Within GGA-PBEsol, γ-N5P3 (space group Imm2, no. 44) (biaxially strained by +2.4% in the (001) plane, cell otherwise fixed) is found to have an average nearest-neighbor distance of 1.672 Å, a shortest N–neighbor distance in the first coordination shell of 1.591 Å and a maximum distance from N to its first-shell neighbors of 1.775 Å.
MoSSe (space group P-6m2) (-2.4% biaxial strain in the (0001) plane, other dimensions held) was studied in PBE+D3(BJ), where its average nearest-neighbor distance equals 2.449 Å, its shortest Mo–neighbor distance in the first coordination shell equals 2.395 Å and its maximum distance from Mo to its first-shell neighbors equals 2.502 Å.
Within GGA-PBEsol, KCrO2 (space group C2/m) (+2% biaxial strain in the (100) plane, other dimensions held) is found to have an average nearest-neighbor distance of 2.186 Å, a shortest O–neighbor distance in the first coordination shell of 2.030 Å and a maximum distance from O to its first-shell neighbors of 2.044 Å.
Within GGA-PBEsol, Al2InN4Y (space group P4/mmm, no. 123) (lattice fixed to that of ScInAl2N4) is found to have an average nearest-neighbor distance of 2.140 Å and an average of the 6 shortest interatomic distances from the Y site of 2.195 Å.
AgNiSi4 (space group P4/mmm, no. 123) (biaxially strained by -3% in the (001) plane, cell otherwise fixed) was studied in GGA-PBEsol, where its average nearest-neighbor distance equals 2.355 Å, its shortest Ag–neighbor distance in the first coordination shell equals 2.596 Å and its maximum distance from Ag to its first-shell neighbors equals 2.596 Å.
GaAl2Sb3 (space group P3m1) (+2.4% uniaxial strain along [0001], other dimensions held) was studied in GGA-PBE, where its average nearest-neighbor distance equals 2.711 Å, its shortest Ga–neighbor distance in the first coordination shell equals 2.711 Å and its maximum distance from Ga to its first-shell neighbors equals 2.734 Å.
C14 Fe2W ([0001], [1-100] shear strain component = +2.4%) was studied in GGA-PBEsol (remark: doubtful), where its average nearest-neighbor distance equals 2.413 Å, its shortest W–neighbor distance in the first coordination shell equals 2.672 Å and its maximum distance from W to its first-shell neighbors equals 2.891 Å.
Within GGA-PBEsol, a sheet of Ti2S3Se is found to have an average nearest-neighbor distance of 2.405 Å, an out-of-plane distance between the outermost atoms of 3.140 Å, a unit cell dimension a of 3.321 Å, a cell length b of 5.754 Å and an average of the 6 shortest interatomic distances from the Ti site of 2.456 Å.
HfZrTiN3 (space group P3m1) (+2% uniaxial strain along [0001], other dimensions held) was studied in GGA-PBEsol, where its average nearest-neighbor distance equals 2.205 Å, its shortest Zr–neighbor distance in the first coordination shell equals 2.265 Å and its maximum distance from Zr to its first-shell neighbors equals 2.299 Å.
Within GGA-PBEsol, Ga2NAs (space group P-4m2) (+1.12% shear strain between [100] and [001]) is found to have an average nearest-neighbor distance of 2.131 Å, a shortest As–neighbor distance in the first coordination shell of 2.363 Å and a maximum distance from As to its first-shell neighbors of 2.373 Å.
Within GGA-PBE, In3Al4P5As2 (space group Cm) (+1.2% shear strain between [001] and [010]) is found to have an average nearest-neighbor distance of 2.444 Å, a shortest Al–neighbor distance in the first coordination shell of 2.384 Å and a maximum distance from Al to its first-shell neighbors of 2.480 Å.
Fe7Co (space group Im-3m) (+2% biaxial strain in the (001) plane, other dimensions held) was studied in r²SCAN, where its average nearest-neighbor distance equals 2.500 Å, its shortest Fe–neighbor distance in the first coordination shell equals 2.500 Å and its maximum distance from Fe to its first-shell neighbors equals 2.500 Å.
RuNiGe2 (space group P4/mmm) (+1.8% shear strain between [110] and [001]) was studied in GGA-PBEsol, where its average nearest-neighbor distance equals 2.523 Å, its shortest Ge–neighbor distance in the first coordination shell equals 2.501 Å and its maximum distance from Ge to its first-shell neighbors equals 3.009 Å.
Within GGA-PBE, LuNbO4 (space group P-4m2, no. 115) (lattice fixed to that of ScNbO4) is found to have an average nearest-neighbor distance of 2.058 Å and an average of the 4 shortest interatomic distances from the Lu site of 2.116 Å.
Within r²SCAN, CN4Ti5 (space group I4/m, no. 87) (biaxially strained by +1.6% in the (001) plane, cell otherwise fixed) is found to have an average nearest-neighbor distance of 2.125 Å, a shortest Ti–neighbor distance in the first coordination shell of 2.125 Å and a maximum distance from Ti to its first-shell neighbors of 2.207 Å.
FeCrSi2 (space group P21) (+3% uniaxial strain along [100], other dimensions held) was studied in GGA-PBEsol, where its average nearest-neighbor distance equals 2.291 Å, its shortest Si–neighbor distance in the first coordination shell equals 2.250 Å and its maximum distance from Si to its first-shell neighbors equals 2.942 Å.
A sheet of ZrSeTe (+1% biaxial strain in its plane) was studied in GGA-PBE, where its average nearest-neighbor distance equals 2.774 Å, its out-of-plane distance between the outermost atoms equals 3.332 Å, its shortest Zr–neighbor distance in the first coordination shell equals 2.694 Å and its maximum distance from Zr to its first-shell neighbors equals 2.935 Å.
BaLaNi2S6 (space group Fm-3m, no. 225) (lattice fixed to that of CaLaNi2S6) was studied in GGA-PBEsol, where its average nearest-neighbor distance equals 2.422 Å and its average of the 12 shortest interatomic distances from the Ba site equals 3.164 Å.
GeO4Sn (space group Pmn21, no. 31) (under uniaxial strain of +1.5% in the [100] direction, other dimensions fixed) was studied in GGA-PBE, where its average nearest-neighbor distance equals 1.970 Å, its shortest Sn–neighbor distance in the first coordination shell equals 2.051 Å and its maximum distance from Sn to its first-shell neighbors equals 2.108 Å.
CGe2 (space group P-3m1, no. 164) (lattice fixed to that of Si2C) was studied in GGA-PBE, where its average nearest-neighbor distance equals 2.029 Å and its mean distance between the Ge site and its first-shell neighbors equals 2.219 Å.
An atomically thin sheet of Cl2ORu (biaxial strain ε_∥ = +2%) was studied in GGA-PBE, where its average nearest-neighbor distance equals 2.143 Å, its out-of-plane distance between the outermost atoms equals 3.171 Å, its shortest Cl–neighbor distance in the first coordination shell equals 2.413 Å and its maximum distance from Cl to its first-shell neighbors equals 2.413 Å.
An atomically thin sheet of GeSSb2Te3 (uniaxial strain ε_xx = +0.8%, x ∥ shortest lattice vector) was studied in GGA-PBEsol, where its average nearest-neighbor distance equals 2.873 Å, its out-of-plane distance between the outermost atoms equals 10.40 Å, its shortest Ge–neighbor distance in the first coordination shell equals 2.773 Å, its maximum distance from Ge to its first-shell neighbors equals 2.782 Å and its in-plane transverse strain equals -0.207 %.
Ta5W3 (space group P2/m, no. 10) (lattice fixed to that of W3Mo5) was studied in r²SCAN, where its average nearest-neighbor distance equals 2.690 Å and its average of the 8 shortest interatomic distances from the Ta site equals 2.750 Å.
VO2(B) (space group C2/m) (+2.25% shear strain between [010] and [100]) was studied in GGA-PBE, where its average nearest-neighbor distance equals 1.815 Å, its shortest O–neighbor distance in the first coordination shell equals 1.700 Å and its maximum distance from O to its first-shell neighbors equals 2.110 Å.